First-principles data

isolated slab of 6 cation layers cleaved from bulk rutile GeO2 (P42/mnm) along the (101) plane, 6 adsorbed H2O per face in a 2×1 cell (46 Å²)
functional: r2SCAN+rVV10
remark: not checked against measurements
surface stress along the cell's 8.81 Å edge (positive if tensile): -1.95 N/m
surface stress perpendicular to the cell's 8.81 Å edge (positive if tensile): -2.02 N/m
magnitude of the shear surface stress along the cell's 8.81 Å edge: 0.05 N/m